The (100) face of CeAgAs2 in P4/nmm (6.1-Å-thick slab) was studied in optPBE-vdW, where its workfunction equals 4.10 eV.
Within HISS, the (110) face of TiNb2CN2 in I4/mmm (8.7-Å-thick slab) is found to have a workfunction of 2.96 eV.
Within DFT (r2SCAN), the (110) face of Pd4Te in P-421c (7.6-Å-thick slab) is found to have a workfunction of 4.48 eV.
Within DFT (r2SCAN), a (001) surface slab of Ti3Zn2O (≈8-Å-thick layer with the outermost Ti substituted by Cr, indices in the ordered crystal's lattice basis) (remark: doubtful) is found to have a workfunction of 4.09 eV.
The (100) face of FePdP in P4/nmm (7.2-Å-thick slab) was studied in DFT-PBEsol, where its workfunction equals 4.71 eV.
The (11-20) face of Ti4C3O in R-3m (4.6-Å-thick slab) was studied in DFT-PBEsol, where its workfunction equals 3.77 eV.
The (11-20) face of YZr3C2S2 in P3m1 (5.2-Å-thick slab) was studied in hybrid DFT (HSE06), where its workfunction equals 2.95 eV.
Within rMS-RPBEl, the (10-11) face of LaCu2P2 in P-3m1 (12.1-Å-thick slab) is found to have a workfunction of 3.79 eV.
The (10-10) face of ordered YPt2In0.5Ga0.5 in P-3m1 (3.8-Å-thick slab) was studied in hybrid DFT (HSE06), where its workfunction equals 3.66 eV.
The (110) surface of epsilon-Ti2N in P42/mnm (13.9 Å film) was studied in hybrid DFT (HSE06), where its workfunction equals 3.57 eV.
Antimony substituting for tantalum (SbTa) (site 4 of 4) in a sheet of Ta4WSe10 (substitution level 1/8) was studied in DFT (r2SCAN), where its workfunction equals 5.46 eV.
The (001) face of V2Pd5 in C2/c (10.5-Å-thick slab) was studied in DFT (r2SCAN), where its workfunction equals 4.28 eV.
The (10-10) surface of LiYCu2P2 in P-3m1 (13.6 Å film) was studied in DFT-PBEsol, where its workfunction equals 4.64 eV.
Within DFT-PBEsol, the (010) surface of Au2Sn2Sb in Cmc21 (18.8 Å film) is found to have a workfunction of 4.45 eV.
The (010) face of LaRuSi2 in P21/m (8.2-Å-thick slab) was studied in DFT (r2SCAN), where its workfunction equals 3.64 eV.
Within MS-PBEl, a (001) surface slab of MgScNi (≈8-Å-thick layer with the outermost Mg substituted by In, indices in the ordered crystal's lattice basis) is found to have a workfunction of 3.64 eV.